Calculated properties

α-cristobalite SiO2(101) surface with 4.9 single silanol groups per nm², C atom (in C8H14HfNO; bonded to 3 H and N; one of 2 alike) of the adsorbed product of the step O-Hf(C5H5)(NMe2)2* + MeOH → O-Hf(C5H5)(NMe2)(OMe)* + HNMe2 (earlier: HfCp(NMe2)3 binds at O-H and loses NMe2 as HNMe2), areal coverage of 0.61 per square nanometer by PBEsol ΔSCF on r²SCAN+rVV10 geometries (remark: its lab check passed, but had no case like this; the product may have lower forms) => binding energy Eb of the carbon 1s level with respect to the vacuum level of the surface without adsorbates (calibrated to one measured line) 290.84 eV